Simulation summary

| Crystal | Symmetry | System | Functional | Mean ε_trans [%] |
|---|---|---|---|---|
| HfNbO4 | P-4m2 | -1% uniaxial strain along [001] | DFT-PBEsol | 0.124 |